Simulation summary

AbBcA BaCcB → AbBcA CbAaC sliding pathway of bilayer α-In₂Se₃ with its four-coordinate sides on the outside, anion sites in capitals, lowest plane first, at a biaxial strain of -4% by LDA (remark: not checked against measurements; a layer's own planes slip at some shifts, so it may keep its form only by symmetry) => a (fixed at the monolayer value for the given strain) 3.822 Å, electrostatic potential step change (top − bottom, in vacuum) -54.0 mV, 2D ferroelectric polarization (half the magnitude of the out-of-plane dipole change per area on switching) 0.239 pC/m, peak interlayer shear stress τ_max 345 MPa
bilayer of α-In2Se3-type Ga2S3 (fourfold side down) sliding from AbBcA BaAcB to AbBcA CbBaC stacking, registry given bottom first, anions in caps by rev-vdW-DF2 (remark: not checked against measurements) => a (fixed at the monolayer value) 3.616 Å, electrostatic potential step change (top − bottom, in vacuum) -41.0 mV, 2D ferroelectric polarization (half the magnitude of the out-of-plane dipole change per area on switching) 0.182 pC/m
a 4-layer stack of WS2 in AbA BcB CaC AcA stacking, sites lettered from the bottom, anions in capitals by LDA (remark: not checked against measurements) => a (fixed at the monolayer value) 3.131 Å, electrostatic potential of the top vacuum region relative to the bottom one -158.8 mV, out-of-plane polarization P_2D (positive upward) -1.406 pC/m
3-layer stack of MoSi2N4 in AbBcBbA BcCaCcB CbBaBbC stacking, registry given bottom first, anions in caps by rev-vdW-DF2 (remark: not checked against measurements) => a (fixed at the monolayer value) 2.903 Å, binding energy per pair of adjacent layers 24.17 meV Å⁻², electrostatic potential of the top vacuum region relative to the bottom one 136.3 mV, out-of-plane polarization P_2D (positive upward) 1.207 pC/m
a 4-layer stack of InSe in AbbA BccB CbbC BccB stacking, sites lettered from the bottom, anions in capitals by rev-vdW-DF2 (remark: not checked against measurements) => a (fixed at the monolayer value) 4.035 Å, binding energy per pair of adjacent layers 15.63 meV Å⁻², electrostatic potential of the top vacuum region relative to the bottom one -8.5 mV, out-of-plane polarization P_2D (positive upward) -0.075 pC/m
4-layer MoS₂ with AbA CaC AbA BcB stacking, registry given bottom first, anions in caps by LDA (remark: not checked against measurements) => a (fixed at the monolayer value) 3.120 Å, electrostatic potential of the top vacuum region relative to the bottom one -82.9 mV, out-of-plane polarization P_2D (positive upward) -0.734 pC/m
bilayer of MoSSe (Se-Mo-S from the bottom) on MoSSe (S-Mo-Se from the bottom) sliding from AbA BcB to AbA CaC stacking, registry given bottom first, anions in caps by LDA (remark: not checked against measurements) => a (fixed at the monolayer value) 3.182 Å, electrostatic potential step change (top − bottom, in vacuum) 100.9 mV, 2D ferroelectric polarization (half the magnitude of the out-of-plane dipole change per area on switching) 0.447 pC/m, energy barrier for interlayer sliding 17.49 meV per unit cell, area-normalised energy barrier to interlayer sliding 1.996 meV Å⁻², peak interlayer shear stress τ_max 555 MPa
an antiparallel bilayer of WSe2 sliding from AbA BaB to AbA CbC stacking, sites lettered from the bottom, anions in capitals by rev-vdW-DF2 (remark: not checked against measurements) => a (fixed at the monolayer value) 3.299 Å
a 3-layer stack of MoSe2 in AbA BaB AbA stacking, sites lettered from the bottom, anions in capitals by optB86b-vdW (remark: not checked against measurements) => a (fixed at the monolayer value) 3.291 Å, binding energy per pair of adjacent layers 25.32 meV Å⁻², electrostatic potential of the top vacuum region relative to the bottom one 0.0 mV, out-of-plane polarization P_2D (positive upward) 0.000 pC/m
a 6-layer stack of BN in Ab Bc Ab Bc Ab Bc stacking, sites lettered from the bottom, anions in capitals by LDA (remark: not checked against measurements) => a (fixed at the monolayer value) 2.489 Å, electrostatic potential of the top vacuum region relative to the bottom one 151.3 mV, out-of-plane polarization P_2D (positive upward) 1.340 pC/m
antiparallel bilayer PtS₂ sliding from AbC AcB to AbC BaC stacking, registry given bottom first, anions in caps by LDA (remark: not checked against measurements) => a (fixed at the monolayer value) 3.519 Å, electrostatic potential step change (top − bottom, in vacuum) -280.2 mV, 2D ferroelectric polarization (half the magnitude of the out-of-plane dipole change per area on switching) 1.241 pC/m, energy barrier for interlayer sliding 30.05 meV per unit cell, area-normalised energy barrier to interlayer sliding 2.803 meV Å⁻², peak interlayer shear stress τ_max 708 MPa
antiparallel bilayer PtSe₂ sliding from AbC AcB to AbC BaC stacking, registry given bottom first, anions in caps by rev-vdW-DF2 (remark: not checked against measurements) => a (fixed at the monolayer value) 3.713 Å, electrostatic potential step change (top − bottom, in vacuum) -170.0 mV, 2D ferroelectric polarization (half the magnitude of the out-of-plane dipole change per area on switching) 0.753 pC/m, 2D stiffness coefficient C11 of a single layer 71.7 N/m, 2D stiffness coefficient C12 of a single layer 19.9 N/m